At the DFT (r2SCAN) level, Pd substituting for Ni in Sr2PtNiO6 (R-3) (1 in 4) shows a lattice constant a of 5.609 Å, a lattice constant c of 13.16 Å, a mean distance from the doped site to its 6 nearest neighbours of 2.019 Å and a change in volume per atom of 1.578 %.
At the SevenNet-l3i5 (machine-learned potential) level, Br_P in La4GePTe2 (P2/m) (on 1 of 4 sublattice sites) shows a substitution energy of 0.03 eV.
According to HSE12s, the (11-20) surface of ZnMoF6 (R-3) (10.4 Å film) has a calculated band gap of 1.96 eV.
According to DFT (r2SCAN), Ge_Al (next to 8 Al and 4 Ti) in TiMoAl6 (P4/mmm) (on 1 of 24 sublattice sites) has a density of states within about 0.4 eV of the Fermi level of 0.323 states/eV per atom.
At the MS1 level, N_i^× in Ta3W (P4/mmm) (32-atom host supercell, W-rich regime) (remark: doubtful: it includes the strain energy of another functional's geometry) shows a formation energy of -1.73 eV.
At the r2SCAN+SOC level, Sb_Sn in ScZr3Sn2 (P-4m2) (on 1 of 8 sublattice sites) shows a density of states within about 0.4 eV of the Fermi level of 0.808 states/eV per atom.
At the DFT (r2SCAN) level, InAl3As3Sb (Cm) shows a formation energy of -0.47 eV per atom.
At the SOGGA level, NbW2Mo(110) (Fm-3m) (4.5 Å thick layer) shows a density of states within about 0.2 eV of the Fermi level of 1.027 states/eV per atom.
According to mBJ, MgZnAg4Si2S8 (Amm2) has a median energy of the optical transitions of 7.438 eV.
At the DFT (LDA) level, Sc6Ru4CuAu (I4/mmm) (remark: doubtful: it includes the strain energy of another functional's geometry) shows a formation energy of -0.62 eV per atom.
According to hybrid DFT (HSE06), Cu4Al(10-10) (P-3m1) (9.1 Å thick layer) (remark: doubtful: it includes the strain energy of another functional's geometry) has a surface energy of 1.17 J/m².
At the hybrid DFT (HSE06) level, the (11-20) surface of La2RuSi (R3m) (4.2 Å film) shows a calculated band gap of 0.00 eV.
According to PBEsol+D3(BJ), K5CuBi2 (R-3m) has a volume of 33.7 Å³ per atom.
At the hybrid DFT (HSE06) level, BaNi3(11-20) (R-3m) (12.2 Å thick layer) shows a work function of 2.75 eV.
At the DFT-PBEsol level, RbK2H2F (I4/mmm) shows a volume of 21.9 Å³ per atom.
At the SevenNet-l3i5 (machine-learned potential) level, SrSnF6 (Fm-3m) shows a formation energy of -3.11 eV per atom.